First-principles data

NiCuSn2 (P21/m) | r2SCAN meta-GGA | minimum nickel–copper bond distance d_min 2.51 angstrom | minimum copper–tin bond distance d_min 2.67 angstrom | minimum nickel–tin bond distance d_min 2.67 angstrom
Sc3TiCu2 (P4mm) | r2SCAN meta-GGA | Sc 3d partial density of states at the Fermi level per eV per Sc atom 0.89 | Ti 3d partial density of states at the Fermi level per eV per Ti atom 0.81 | Cu 3d partial density of states at the Fermi level per eV per Cu atom 0.11
Ca2FeIrO6 (C2/m) | r²SCAN+U | total magnetic moment per atom 0.70 μB per atom
K4NpPu3O8 (R-3m) | r²SCAN shifted to the HSE06 gap | theoretical optical absorption onset relative to Eg 0.05 eV | direct absorption onset at α = 10 μm⁻¹ 2.45 eV | α at 589 nm (direct transitions only) 4.7 per μm | ideal solar cell efficiency for a 0.5 μm thick absorber with direct absorption only 22.1 %
AgAuZn3 (Pnma) | r2SCAN meta-GGA | reflectivity for light of wavelength 450 nm 70 % | reflectivity for light of wavelength 550 nm 75 % | reflectivity for light of wavelength 633 nm 78 % | reflectivity for light of wavelength 650 nm 79 %
Ti3Pt4 (R-3) | r2SCAN meta-GGA | Ti 3d partial density of states at the Fermi level per eV per Ti atom 0.94 | Pt 5d partial density of states at the Fermi level per eV per Pt atom 0.21
Sr2Ga3Al5 (P-4m2) | r2SCAN meta-GGA | resistivity × MFP, worst axis 76.2 ×10⁻¹⁶ Ω m²
Cs2LaUSe4 (P2/m) | r²SCAN+rVV10 shifted to the HSE06 gap | theoretical optical absorption onset relative to Eg 0.07 eV | direct absorption onset at α = 10 μm⁻¹ 3.66 eV | α at 589 nm (direct transitions only) 3.4 per μm | ideal solar cell efficiency for a 0.5 μm thick absorber with direct absorption only 28.1 %
AgGe3Te4 (Imm2) | r²SCAN+rVV10 | average volume per atom 25.7 Å³/atom
Sr3Ga2N4 (C2/c) | r2SCAN meta-GGA | ΔHf -0.78 eV/atom
PbS2 (I4/mcm) | r2SCAN meta-GGA | average partial charge on lead by Bader partitioning 1.09 e | average partial charge on sulfur by Bader partitioning -0.54 e
La4SnSbO (Cmcm) | r²SCAN+rVV10 | shear modulus μ 32.3 GPa | Young's modulus (Y) 82.5 GPa | negative ratio of transverse to axial strain 0.28 | density 6.61 g/cm3 | bulk modulus −V(∂P/∂V) 61.2 GPa | universal anisotropy factor AU 0.25
HfZrCS (P6_3mc) | r2SCAN meta-GGA | real dielectric function ε1(633 nm) -1.4 | absorptive part ε2 of the complex permittivity for 633 nm light 10
SrLaNiTaO6 (Cm) | r²SCAN+U | ΔHf -3.09 eV/atom
HfV2O6 (Cm) | r²SCAN+U | bulk-to-shear modulus ratio 2.17 | speed of sound (longitudinal) 6.68 km s⁻¹ | transverse sound velocity 3.57 km s⁻¹ | mean sound speed 3.99 km s⁻¹ | ΘD 531 K | lower limit of lattice thermal conductivity 1.5 W/(m·K)
PtAu6Zn10 (P-31m) | r2SCAN meta-GGA | average volume per atom 15.8 Å³/atom